Simulation summary

We ran r2SCAN on Rh incorporated on the Hf sublattice (RhHf) in HfZrO4 (space group Pc, monoclinic) (defect with net charge -3 in the polar orthorhombic polymorph, (001) planes occupied alternately by hafnium and zirconium) (remark: such values missed their lab check, which had only other elements) and found that its initial-state Zr 3d core-level binding energy shift relative to the pristine crystal for an atom 2.7 Å from the defect center is -0.58 eV, its initial-state Zr 3d core-level binding energy shift relative to the pristine crystal for an atom 2.8 Å from the defect center is -0.55 eV, its initial-state Zr 3d core-level binding energy shift relative to the pristine crystal for an atom 3.0 Å from the defect center is -0.48 eV, its initial-state Zr 3d core-level binding energy shift relative to the pristine crystal for an atom 3.4 Å from the defect center is -0.43 eV, its initial-state Hf 4f core-level binding energy shift relative to the pristine crystal for an atom 3.7 Å from the defect center is -0.65 eV and its initial-state Zr 3d core-level binding energy shift relative to the pristine crystal for an atom 4.1 Å from the defect center is -0.70 eV.
We ran r2SCAN on Mg incorporated on the Zr sublattice (MgZr) in monoclinic ZrO2 (defect charge of 0) (remark: such values missed their lab check, which had only other elements) and found that its initial-state Zr 3d core-level binding energy shift relative to the pristine crystal for an atom 3.7 Å from the defect center is 0.02 eV and its initial-state Zr 3d core-level binding energy shift relative to the pristine crystal for an atom 3.8 Å from the defect center is -0.20 eV.